compound  symmetry  system  theory  theoretical band gap [eV]  observed
Ga2MgSc3  P4/mmm  on the lattice of Sc3ZnGa2  rVV10  0.00  -
VW2NbSi8  P4/mmm  -  HSE06 hybrid DFT  0.00  -
6H-PbI2  -  -  rVV10  1.97  PbI2 (P-3m1): band gap 2.53 eV (low temperature, exciton energy plus binding energy, exciton spectroscopy)
wurtzite BeO  P6_3mc  +2% uniaxial strain along [1-100], other dimensions held  HSE06 hybrid DFT  9.33  unstrained BeO (P63mc): band gap 10.4 eV